Calculated properties

Crystal & System & Theory & Result \\
\hline
gaseous Ge(SH)3⁻ & singlet, anion of: tris(sulfanyl)germanium & ωB97X-D3(BJ) & stockholder (Hirshfeld) charge on Ge -0.05 e; Hirshfeld charge per sulfanyl ligand -0.31 e \\
gaseous GeMe3(SiMe3) & name: trimethyl(trimethylsilyl)germane & ωB97X-D3(BJ) & stockholder (Hirshfeld) charge on Ge 0.28 e; Hirshfeld charge on each CH3 ligand -0.10 e; Hirshfeld charge on the trimethylsilyl ligand 0.02 e \\
gaseous GeHF2 & name: difluorogermyl radical & ωB97X-D3(BJ) & stockholder (Hirshfeld) charge on Ge 0.49 e; stockholder (Hirshfeld) charge on H -0.02 e; per-atom F Hirshfeld charge -0.24 e; Hirshfeld spin population ρ$_{spin}$(Ge) 0.70; Hirshfeld spin population ρ$_{spin}$(H) 0.15; Hirshfeld spin population per F atom 0.07 \\
gaseous GeH2Ph⁺ & singlet, cation of: dihydrido(phenyl)germanium & ωB97X-D3(BJ) & stockholder (Hirshfeld) charge on Ge 0.68 e; Hirshfeld charge on each terminal H atom bonded to the central Ge 0.02 e; Hirshfeld charge on the phenyl ligand 0.29 e \\
gaseous GeMe(OH) & name: hydroxo(methyl)germanium & ωB97X-D3(BJ) & stockholder (Hirshfeld) charge on Ge 0.30 e; Hirshfeld charge on the CH₃ ligand -0.12 e; Hirshfeld charge on the OH ligand -0.18 e \\
gaseous GeH3Ph⁺ & doublet, cation of: phenylgermane & ωB97X-D3(BJ) & stockholder (Hirshfeld) charge on Ge 0.37 e; Hirshfeld charge on each terminal H atom bonded to the central Ge -0.02 e; Hirshfeld charge on the phenyl ligand 0.70 e; Hirshfeld spin population ρ$_{spin}$(Ge) 0.02; Hirshfeld spin population per terminal H on the central Ge 0.02; Hirshfeld spin population on the phenyl ligand 0.94 \\
gaseous GeFCl2⁺ & singlet, cation of: dichlorofluorogermyl radical & ωB97X-D3(BJ) & stockholder (Hirshfeld) charge on Ge 0.83 e; stockholder (Hirshfeld) charge on F -0.11 e; per-atom Cl Hirshfeld charge 0.14 e \\
gaseous GeH2Me⁺ & singlet, cation of: dihydrido(methyl)germanium & ωB97X-D3(BJ) & stockholder (Hirshfeld) charge on Ge 0.79 e; Hirshfeld charge on each terminal H atom bonded to the central Ge 0.03 e; Hirshfeld charge on the CH₃ ligand 0.15 e \\